{"compound": "monoclinic LiCu2F4", "space_group": "P21/m", "method": "HSE06", "calculated bandgap [eV]": 0.67}
{"compound": "monoclinic USbSe4", "space_group": "C2/m", "method": "HSE06", "calculated bandgap [eV]": 1.15}
{"compound": "triclinic C10H8Cl2F4Hg2O2", "space_group": "P-1", "method": "r2SCAN+rVV10", "calculated bandgap [eV]": 4.15}
{"compound": "Y3TaO7", "space_group": "C2221", "method": "HSE06", "calculated bandgap [eV]": 5.18}
{"compound": "triclinic TlWH2Cl8", "space_group": "P-1", "method": "HSE06", "calculated bandgap [eV]": 1.16}
{"compound": "monoclinic BiSn3Se6", "space_group": "P21/m", "method": "HSE06", "calculated bandgap [eV]": 0.00}
{"compound": "tetragonal Hf2ZrAu4Sn4", "space_group": "I-42m", "method": "HSE06", "calculated bandgap [eV]": 0.61}
{"compound": "orthorhombic La3Rh2Pd2Sn4", "space_group": "Immm", "method": "r2SCAN", "calculated bandgap [eV]": 0.00}
{"compound": "orthorhombic Ca6Zn2In", "space_group": "Immm", "method": "r2SCAN", "calculated bandgap [eV]": 0.00}
{"compound": "monoclinic AgSnCl6", "space_group": "C2/m", "method": "HSE06", "calculated bandgap [eV]": 1.60}
{"compound": "orthorhombic Dy2TiO5", "method": "HSE06", "remark": "4f levels left out", "calculated bandgap [eV]": 5.20}
{"compound": "triclinic C15H12FN3O2", "space_group": "P-1", "method": "HSE06", "calculated bandgap [eV]": 3.63}
{"compound": "triclinic C2H3N3O4SZn", "space_group": "P-1", "method": "r2SCAN+rVV10", "calculated bandgap [eV]": 5.06}
{"compound": "tetragonal CeNi2Sn2", "space_group": "P4/nmm", "method": "HSE06", "calculated bandgap [eV]": 0.00, "experiment": "band gap 0 eV (CaBe2Ge2 type, a metal, no gap)"}
{"compound": "RbLiCrO4", "space_group": "P63", "method": "HSE06", "calculated bandgap [eV]": 4.42}
{"compound": "orthorhombic Na2SrZnSb2", "space_group": "Pmc21", "method": "HSE06", "calculated bandgap [eV]": 0.63}